Calculations on a two-dimensional crystal of NbSnS$_4$ with WC yield a work function φ of 6.16 eV. Calculations on TiSi6C7 in R3m (+1.5% uniaxial strain along [0001], other dimensions held) with rSCAN yield an electron band mass of 1.04 m_e. With PBE, we obtain for BiI6RbTl2 in Fm-3m, no. 225 (on the lattice of Cs2RbBiI6) a calculated bandgap energy of 2.51 eV. Calculations on InAlSb$_2$ in P$\bar{4}$m2 (-1% biaxial strain in the (110) plane) with MACE-MPA-0 (machine-learned potential) yield a V/N of 32.5 A^3/atom. With PBEsol, we obtain for BiVTe$_4$ in C2/m a magnetic moment per atom of 0.21 μB per atom. Calculations on a sheet of GaInSe3 with LDA yield an average nearest-neighbour interatomic distance of 2.561 Å, a thickness d from the bottommost to the topmost atom of 6.285 Å, a lattice parameter a of 3.761 Å, a lattice parameter b of 6.589 Å and a mean Ga-site bond distance (CN = 6) of 2.646 Å. With r2SCAN, we obtain for Sr$_3$Mn$_2$O$_5$F$_2$ in I4/mmm a highest spin moment of any atom of 3.500 Bohr magnetons. With LDA, we obtain for Ge$_5$Si$_2$C in P3m1 (-1.5% uniaxial strain along [11-20]) an E(ε) − E(0) of 1.979 meV/atom and a longitudinal stress in uniaxial tension (+) or compression (−) of -2.286 GPa. With MACE-MPA-0 (machine-learned potential), we obtain for Hf$_4$AuCu in C2/m a V/N of 19.6 A^3/atom. Calculations on Ni$_5$CuAl$_6$ in Cmmm with EAM (force field) (remark: without LO-TO splitting) yield a maximum zone-center phonon frequency (no LO-TO splitting) of 317 1/cm. Calculations on Ti2N in R-3m with LDA yield a density of states within about 0.2 eV of the Fermi energy of 0.836 states/eV per atom and a mean Fermi speed of 2.914 10⁵ m/s. With r2SCAN, we obtain for KBiHf2O6 in Amm2 (at 5 GPa) an electron band mass of 1.10 m_e. Calculations on SnPtSe$_4$ in P$\bar{3}$m1 with r2SCAN yield a density of states within about 0.2 eV of the Fermi energy of 0.113 states/eV per atom. With PBEsol, we obtain for CoPt2Ni in P3m1 (+1.5% biaxial strain in the (0001) plane) a V/N of 13.3 A^3/atom. With PBEsol, we obtain for NiRu$_2$Zn in P4/mmm a density of states within about 0.2 eV of the Fermi energy of 1.288 states/eV per atom, a mean Fermi speed of 3.109 10⁵ m/s, a Hill shear modulus of 55.97 GPa, an E$_{VRH}$ of 155.9 GPa, a stiffness matrix element C11 of 333.9 GPa and a stiffness matrix element C12 of 208.5 GPa. Calculations on α-sodium cobalt oxide with MACE-MPA-0 (machine-learned potential) yield a V/N of 10.0 A^3/atom.